First-principles data

Q: What does rev-vdW-DF2 give for Ti(CH3CH(CH3)O)4 adsorbed on Si-terminated C54-TiSi2(111)?
A: The d(Ti_ads–Si_surf), shortest is 2.87 Å, the shortest Ti(adsorbate)–Ti(surface) bond length is 2.97 Å, the d(O_ads–Si_surf), shortest is 1.74 Å, the largest C-C bond length inside the adsorbate is 1.53 Å, the maximum Ti-O bond length within the adsorbate is 2.15 Å and the maximum C-O bond length within the adsorbate is 1.47 Å.